Calculated properties

Q: What does DFT-HSE06 give for the CrB-type vanadium monoboride (100) surface (film 6.0 angstroms in thickness)?
A: The theoretical electronic band gap is 0.00 eV.
When bulk VB (Cmcm) is measured, the band gap is 0 eV (metallic, no gap).

Q: What does r2SCAN+SOC give for the rhombohedral BaNiGa$_2$ (11$\bar{2}$0) surface in R$\bar{3}$m, #166 (film 8.3 angstroms in thickness)?
A: The theoretical electronic band gap is 0.00 eV.

Q: What does DFT-HSE06 give for the tetragonal TiNb$_2$Mo$_3$ (110) surface in P4/mmm, #123 (film 9.0 angstroms in thickness)?
A: The theoretical electronic band gap is 0.00 eV.

Task: estimate the DFT-HSE06 result for the rhombohedral Cs$_4$HgP$_2$ (11$\bar{2}$0) surface in R$\bar{3}$m, #166 (film 6.1 angstroms in thickness).
Answer: theoretical electronic band gap 0.83 eV

Q: What does DFT-HSE06 give for a (11$\bar{2}$0)-oriented film of Sc$_2$InS (thickness t ≈ 9 Å (ordered-cell indices))?
A: The theoretical electronic band gap is 0.00 eV.

Task: estimate the HISS result for the monoclinic Sc$_4$Te$_4$Se (110) surface in C2/m, #12 (film 15.1 angstroms in thickness).
Answer: theoretical electronic band gap 0.00 eV

Task: estimate the MGGAC result for In5AlAs2P4 in P1.
Answer: theoretical electronic band gap 1.97 eV

Q: What does SG4 give for the (10-11) surface of Ti in P6/mmm (6.8 Å film)?
A: The theoretical electronic band gap is 0.00 eV.
Measurements on bulk Ti (P63/mmc) find a band gap of 0 eV (a metal, no gap).